r2SCAN run on Li4RhTiO6 (C2) finished: electron mass (along b) = 8.4 m_e, electron mass (along a) = 10 m_e
r2SCAN run on BaCa2V2O8 (R-3) finished: electron mass (in the ab plane) = 7.9 m_e, electron mass (along c) = 7.8 m_e
r2SCAN run on MgSbF5 (P21/c) finished: electron mass (at 19° from the normal to the ab plane) = 0.87 m_e, electron mass (along b) = 0.98 m_e, electron mass (at 19° from a) = 1.0 m_e
r²SCAN+rVV10 run on La(OH)Br2 (P21/m) finished: electron mass (at 11° from the normal to the ab plane) = 1.4 m_e, electron mass (along b) = 1.5 m_e, electron mass (at 11° from a) = 1.6 m_e
r²SCAN+rVV10 run on RbCuCl3 (C2/c) finished: electron mass (at 17° from a) = 7.7 m_e, electron mass (along b) = 21 m_e, electron mass (at 17° from the normal to the ab plane) = 41 m_e
r²SCAN+rVV10 run on Fr3Rb(TeO3)2 (P-3m1) finished: electron mass (in the ab plane) = 1.1 m_e, electron mass (along c) = 7.1 m_e
r2SCAN run on BaCa2WN4 (Pmn21) finished: electron mass (along c) = 1.0 m_e, electron mass (along a) = 1.5 m_e, electron mass (along b) = 2.0 m_e
r²SCAN+rVV10 run on C2H4N8O6 (P-1) finished: electron mass (at 6° from the normal to the bc plane) = 9.0 m_e, electron mass (at 12° from b) = 34 m_e
r2SCAN run on Ag2HgGeSeS3 (Cm) finished: electron mass (at 5° from a) = 0.10 m_e, electron mass (along b) = 0.11 m_e, electron mass (at 5° from the normal to the ab plane) = 0.14 m_e
r²SCAN+rVV10 run on In2HfI6 (R-3) finished: electron mass (in the ab plane) = 2.7 m_e, electron mass (along c) = 2.2 m_e
r²SCAN+U run on FeCm2SbO7 (Imma) finished: electron mass (along c) = 2.0 m_e, electron mass (along a) = 2.4 m_e, electron mass (along b) = 2.7 m_e
r²SCAN+rVV10 run on LiCdAsS4 (I-4) finished: electron mass (in the ab plane) = 1.5 m_e, electron mass (along c) = 1.0 m_e
r²SCAN+U run on Pb2V3O9 (Cc) finished: electron mass (along [101]) = 1.3 m_e, electron mass (along b) = 28 m_e
r²SCAN+rVV10 run on Cs2Rb2CdP2 (R-3m) finished: electron mass (in the ab plane) = 0.33 m_e, electron mass (along c) = 0.24 m_e
r2SCAN run on K3Cd2OsO6 (C2/m) finished: electron mass (along a) = 0.60 m_e, electron mass (along b) = 9.3 m_e
r2SCAN run on K3Sb7O9S3 (P63) finished: electron mass (in the ab plane) = 2.7 m_e, electron mass (along c) = 0.82 m_e